Computed values

According to transition-state theory on r2SCAN+rVV10, the reaction O-H* + SiHCl3 → O-SiHCl2* + HCl on amorphous SiO2 with 4.1 OH/nm² (surface cell area 1.45 nm², p = 10 Pa) (remark: this method missed its lab check on sticking probabilities; one patch of a glass that a learned potential made; the adsorbed and transition states count from slightly different forms of the surface; the reference surface relaxed to a lower form; the slab has a lower form) has a Arrhenius activation energy of the reaction from the adsorbed state (250 °C) of 0.71 eV, a log10 of the prefactor of the reaction from the adsorbed state in s⁻¹ (250 °C) of 10.3 and a log10 of the rate constant of the reaction from the adsorbed state in s⁻¹ (250 °C) of 3.4.